transition-state theory on r2SCAN+rVV10 run on amorphous SiO₂ with 4.1×10¹⁴ OH/cm², reaction O-H* + BuCHCH2 → O-(BuCHCH2·H)* (BuCHCH2 = 1-hexene), 1.45 nm² supercell, gas pressure 10 Pa (remark: this method missed its lab check on sticking probabilities; a higher saddle may lie on the way; an unconfirmed saddle; an upper limit; from a constrained structure, not a true saddle; one patch of a glass that a learned potential made; the product can fall back, so it assumes a further step that takes 1 s; the slab has a lower form) finished: log10 of the net turnover frequency in s⁻¹ at 150 °C, neglecting competing reactions = -9.3, log10 of the net turnover frequency in s⁻¹ at 250 °C, neglecting competing reactions = -7.6, log10 of the net turnover frequency in s⁻¹ at 350 °C, neglecting competing reactions = -6.6, log10 of the net turnover frequency in s⁻¹ at 450 °C, neglecting competing reactions = -7.1